{"compound": "YCo2B2", "space_group": "I4/mmm", "method": "r2SCAN", "electrons per atom (filled shells, Y 4d)": 2.0, "band centre from the Fermi level (filled shells, Y 4d) [eV]": -3.23, "electrons per atom (filled shells, Co 3d)": 7.8, "band centre from the Fermi level (filled shells, Co 3d) [eV]": -2.41, "electrons per atom (filled shells, B 2p)": 2.6, "band centre from the Fermi level (filled shells, B 2p) [eV]": -3.54}
{"compound": "Mg3Cu2Al7", "space_group": "R-3m", "method": "r2SCAN", "electrons per atom (filled shells, Cu 3d)": 9.7, "band centre from the Fermi level (filled shells, Cu 3d) [eV]": -4.10, "electrons per atom (filled shells, Al 3p)": 2.6, "band centre from the Fermi level (filled shells, Al 3p) [eV]": -3.87}
{"compound": "LaPdCuAl2", "space_group": "P4/nmm", "method": "r2SCAN", "electrons per atom (filled shells, La 5d)": 2.2, "band centre from the Fermi level (filled shells, La 5d) [eV]": -2.20, "electrons per atom (filled shells, La 4f)": 0.1, "band centre from the Fermi level (filled shells, La 4f) [eV]": -1.77, "electrons per atom (filled shells, Pd 4d)": 9.3, "band centre from the Fermi level (filled shells, Pd 4d) [eV]": -3.59}
{"compound": "Au6Sn2Ge", "space_group": "C2/m", "method": "r2SCAN", "electrons per atom (filled shells, Au 5d)": 9.7, "band centre from the Fermi level (filled shells, Au 5d) [eV]": -4.61, "electrons per atom (filled shells, Sn 5s)": 1.7, "band centre from the Fermi level (filled shells, Sn 5s) [eV]": -7.18, "electrons per atom (filled shells, Sn 5p)": 2.6, "band centre from the Fermi level (filled shells, Sn 5p) [eV]": -3.81}
{"compound": "Sr2Mg3Ga2", "space_group": "C2/m", "method": "r2SCAN", "electrons per atom (filled shells, Ga 4s)": 1.7, "band centre from the Fermi level (filled shells, Ga 4s) [eV]": -6.00, "electrons per atom (filled shells, Ga 4p)": 3.5, "band centre from the Fermi level (filled shells, Ga 4p) [eV]": -1.73}
{"compound": "Na2Zn(OH)4", "space_group": "P2_1/c", "method": "r2SCAN", "electrons per atom (filled shells, Zn 3d)": 9.9, "band centre from the valence band top (filled shells, Zn 3d) [eV]": -3.69, "electrons per atom (filled shells, O 2p)": 5.2, "band centre from the valence band top (filled shells, O 2p) [eV]": -2.19, "electrons per atom (filled shells, H 1s)": 0.3, "band centre from the valence band top (filled shells, H 1s) [eV]": -5.06}
{"compound": "ScGeF7", "space_group": "P2_1/m", "method": "r2SCAN", "electrons per atom (filled shells, F 2p)": 5.6, "band centre from the valence band top (filled shells, F 2p) [eV]": -2.00}
{"compound": "La3GeSi", "space_group": "Pmmn", "method": "r2SCAN", "electrons per atom (filled shells, Ge 4p)": 2.9, "band centre from the Fermi level (filled shells, Ge 4p) [eV]": -2.10, "electrons per atom (filled shells, Si 3p)": 2.8, "band centre from the Fermi level (filled shells, Si 3p) [eV]": -2.08}
{"compound": "SrSnIrO6", "space_group": "P-31c", "method": "r2SCAN", "electrons per atom (filled shells, O 2p)": 4.9, "band centre from the valence band top (filled shells, O 2p) [eV]": -2.84}
{"compound": "C12H10N2O3", "space_group": "P-1", "method": "r2SCAN+rVV10", "electrons per atom (filled shells, C 2p)": 2.7, "band centre from the valence band top (filled shells, C 2p) [eV]": -4.75, "electrons per atom (filled shells, H 1s)": 0.7, "band centre from the valence band top (filled shells, H 1s) [eV]": -5.54, "electrons per atom (filled shells, O 2p)": 4.3, "band centre from the valence band top (filled shells, O 2p) [eV]": -4.07}
{"compound": "CaZrIr4Si4", "space_group": "P4/mmm", "method": "r2SCAN", "electrons per atom (filled shells, Zr 4d)": 3.0, "band centre from the Fermi level (filled shells, Zr 4d) [eV]": -2.60, "electrons per atom (filled shells, Ir 5d)": 8.1, "band centre from the Fermi level (filled shells, Ir 5d) [eV]": -3.79, "electrons per atom (filled shells, Si 3p)": 3.0, "band centre from the Fermi level (filled shells, Si 3p) [eV]": -4.64}
{"compound": "Cs2AgBi", "space_group": "Cmcm", "method": "r2SCAN+rVV10", "electrons per atom (filled shells, Cs 5p)": 6.0, "band centre from the valence band top (filled shells, Cs 5p) [eV]": -9.65, "electrons per atom (filled shells, Ag 4d)": 9.9, "band centre from the valence band top (filled shells, Ag 4d) [eV]": -3.88, "electrons per atom (filled shells, Bi 6s)": 1.8, "band centre from the valence band top (filled shells, Bi 6s) [eV]": -9.70}
{"compound": "Ca5Al2P6", "space_group": "Pbam", "method": "r2SCAN", "electrons per atom (filled shells, Al 3p)": 2.0, "electrons per atom (filled shells, P 3p)": 4.5, "band centre from the valence band top (filled shells, P 3p) [eV]": -2.43}
{"compound": "La2CuZn7", "space_group": "P-4m2", "method": "r2SCAN", "electrons per atom (filled shells, Zn 3d)": 10, "band centre from the Fermi level (filled shells, Zn 3d) [eV]": -7.32}
{"compound": "Ba2Pd4ZnGe3", "space_group": "P-4m2", "method": "r2SCAN", "electrons per atom (filled shells, Ba 5p)": 6.0, "band centre from the Fermi level (filled shells, Ba 5p) [eV]": -13.30, "electrons per atom (filled shells, Pd 4d)": 9.4, "band centre from the Fermi level (filled shells, Pd 4d) [eV]": -3.26, "electrons per atom (filled shells, Zn 3d)": 10, "band centre from the Fermi level (filled shells, Zn 3d) [eV]": -7.38}
{"compound": "KMnSbSe3", "space_group": "P21/m", "method": "r2SCAN+rVV10", "electrons per atom (filled shells, Sb 5p)": 2.4, "electrons per atom (filled shells, Se 4p)": 4.8, "band centre from the valence band top (filled shells, Se 4p) [eV]": -2.23}
{"compound": "RbNi4(PO4)3", "space_group": "Pnnm", "method": "r2SCAN+U", "electrons per atom (filled shells, Rb 4p)": 6.0, "band centre from the valence band top (filled shells, Rb 4p) [eV]": -8.77, "electrons per atom (filled shells, Ni 3d)": 8.2, "band centre from the valence band top (filled shells, Ni 3d) [eV]": -2.87, "electrons per atom (filled shells, P 3p)": 1.1, "band centre from the valence band top (filled shells, P 3p) [eV]": -5.74}
{"compound": "C24H10N2Na2O18Zn4", "space_group": "C2/m", "method": "r2SCAN+rVV10", "electrons per atom (filled shells, N 2p)": 3.6, "band centre from the valence band top (filled shells, N 2p) [eV]": -3.91, "electrons per atom (filled shells, H 1s)": 0.6, "band centre from the valence band top (filled shells, H 1s) [eV]": -5.51}
{"compound": "Sn3O(PO4)3", "space_group": "P2_1/m", "method": "r2SCAN", "electrons per atom (filled shells, Sn 5s)": 0.8, "band centre from the Fermi level (filled shells, Sn 5s) [eV]": -8.65, "electrons per atom (filled shells, Sn 5p)": 0.9, "band centre from the Fermi level (filled shells, Sn 5p) [eV]": -7.67, "electrons per atom (filled shells, P 3p)": 1.0, "band centre from the Fermi level (filled shells, P 3p) [eV]": -7.96}
{"compound": "C13H10N4", "space_group": "Cc", "method": "r2SCAN+rVV10", "electrons per atom (filled shells, C 2p)": 2.7, "band centre from the valence band top (filled shells, C 2p) [eV]": -5.41, "electrons per atom (filled shells, H 1s)": 0.7, "band centre from the valence band top (filled shells, H 1s) [eV]": -6.07, "electrons per atom (filled shells, N 2p)": 3.2, "band centre from the valence band top (filled shells, N 2p) [eV]": -4.54}
{"compound": "Sc3FeGa3Sn2", "space_group": "P-62m", "method": "r2SCAN", "electrons per atom (filled shells, Sc 3d)": 1.9, "band centre from the Fermi level (filled shells, Sc 3d) [eV]": -1.78, "electrons per atom (filled shells, Fe 3d)": 6.9, "band centre from the Fermi level (filled shells, Fe 3d) [eV]": -1.46, "electrons per atom (filled shells, Ga 4s)": 1.1, "band centre from the Fermi level (filled shells, Ga 4s) [eV]": -6.64}
{"compound": "YCrTeO6", "space_group": "P-31c", "method": "r2SCAN+U", "electrons per atom (filled shells, Te 5p)": 1.2, "band centre from the valence band top (filled shells, Te 5p) [eV]": -6.15, "electrons per atom (filled shells, O 2p)": 5.0, "band centre from the valence band top (filled shells, O 2p) [eV]": -3.24}
{"compound": "BaIn2GaSn", "space_group": "Imm2", "method": "r2SCAN", "electrons per atom (filled shells, Ga 4s)": 1.4, "band centre from the Fermi level (filled shells, Ga 4s) [eV]": -5.71, "electrons per atom (filled shells, Ga 4p)": 2.1, "band centre from the Fermi level (filled shells, Ga 4p) [eV]": -3.00, "electrons per atom (filled shells, Sn 5s)": 1.3, "band centre from the Fermi level (filled shells, Sn 5s) [eV]": -7.74}
{"compound": "TaV2Ge6", "space_group": "C222", "method": "r2SCAN", "electrons per atom (filled shells, Ta 5d)": 4.3, "band centre from the Fermi level (filled shells, Ta 5d) [eV]": -2.93, "electrons per atom (filled shells, V 3d)": 4.1, "band centre from the Fermi level (filled shells, V 3d) [eV]": -1.84, "electrons per atom (filled shells, Ge 4s)": 1.4, "band centre from the Fermi level (filled shells, Ge 4s) [eV]": -8.95}
{"compound": "YScZn2", "space_group": "P4/mmm", "method": "r2SCAN", "electrons per atom (filled shells, Y 4d)": 2.5, "band centre from the Fermi level (filled shells, Y 4d) [eV]": -1.75, "electrons per atom (filled shells, Sc 3d)": 2.1, "band centre from the Fermi level (filled shells, Sc 3d) [eV]": -1.55, "electrons per atom (filled shells, Zn 3d)": 9.9, "band centre from the Fermi level (filled shells, Zn 3d) [eV]": -7.20}
{"compound": "Y2Ir3ZnGe4", "space_group": "P-4m2", "method": "r2SCAN", "electrons per atom (filled shells, Y 4d)": 2.1, "band centre from the Fermi level (filled shells, Y 4d) [eV]": -2.68, "electrons per atom (filled shells, Ir 5d)": 8.2, "band centre from the Fermi level (filled shells, Ir 5d) [eV]": -3.05, "electrons per atom (filled shells, Zn 3d)": 9.9, "band centre from the Fermi level (filled shells, Zn 3d) [eV]": -7.81}
{"compound": "Hf5IrZn4", "space_group": "P4/mmm", "method": "r2SCAN", "electrons per atom (filled shells, Hf 5d)": 3.4, "band centre from the Fermi level (filled shells, Hf 5d) [eV]": -2.44, "electrons per atom (filled shells, Ir 5d)": 8.0, "band centre from the Fermi level (filled shells, Ir 5d) [eV]": -3.65, "electrons per atom (filled shells, Zn 3d)": 9.9, "band centre from the Fermi level (filled shells, Zn 3d) [eV]": -7.62}
{"compound": "8H perovskite NaBa4Ru3O12", "method": "r2SCAN", "electrons per atom (filled shells, Ba 5p)": 5.9, "band centre from the valence band top (filled shells, Ba 5p) [eV]": -11.33, "electrons per atom (filled shells, Ru 4d)": 5.6, "band centre from the valence band top (filled shells, Ru 4d) [eV]": -4.27, "electrons per atom (filled shells, O 2p)": 5.0, "band centre from the valence band top (filled shells, O 2p) [eV]": -2.86}
{"compound": "Ce2Pt2In", "space_group": "P4/mbm", "method": "r2SCAN", "electrons per atom (filled shells, Ce 5d)": 2.2, "band centre from the Fermi level (filled shells, Ce 5d) [eV]": -2.88, "electrons per atom (filled shells, Ce 4f)": 1.1, "band centre from the Fermi level (filled shells, Ce 4f) [eV]": -0.52, "electrons per atom (filled shells, Pt 5d)": 8.9, "band centre from the Fermi level (filled shells, Pt 5d) [eV]": -3.49}
{"compound": "ScAu2In", "space_group": "Fm-3m", "method": "r2SCAN", "electrons per atom (filled shells, Sc 3d)": 1.9, "band centre from the Fermi level (filled shells, Sc 3d) [eV]": -2.48, "electrons per atom (filled shells, Au 5d)": 9.6, "band centre from the Fermi level (filled shells, Au 5d) [eV]": -5.06, "electrons per atom (filled shells, In 5s)": 1.3, "band centre from the Fermi level (filled shells, In 5s) [eV]": -6.30}
{"compound": "La2Ti3O9", "space_group": "I23", "method": "r2SCAN", "electrons per atom (filled shells, La 5d)": 1.0, "band centre from the valence band top (filled shells, La 5d) [eV]": -2.64, "electrons per atom (filled shells, La 4f)": 0.2, "band centre from the valence band top (filled shells, La 4f) [eV]": -1.63, "electrons per atom (filled shells, Ti 3d)": 1.9, "band centre from the valence band top (filled shells, Ti 3d) [eV]": -2.96}
{"compound": "C4H14O8P2Zn", "space_group": "C2/c", "method": "r2SCAN+rVV10", "electrons per atom (filled shells, Zn 3d)": 9.9, "band centre from the valence band top (filled shells, Zn 3d) [eV]": -3.51, "electrons per atom (filled shells, H 1s)": 0.6, "band centre from the valence band top (filled shells, H 1s) [eV]": -4.60, "electrons per atom (filled shells, C 2p)": 3.3, "band centre from the valence band top (filled shells, C 2p) [eV]": -3.24}